{"compound": "substrate-free ZrO2 film 6 cation layers thick, cut parallel to the (101) plane of the tetragonal P42/nmc crystal", "system": "indexed on a 3.6 × 3.6 × 5.2 Å cell, 2 H2O adsorbed on each face, 1 Sr substituting for Zr and 1 O vacancy per 45 Å² cell, dopants in the central layers", "method": "r2SCAN+rVV10", "remark": "not checked against measurements; includes a rearrangement of a face", "energy of solution of rock-salt SrO with formation of monoclinic ZrO2 [eV per Sr]": 0.575}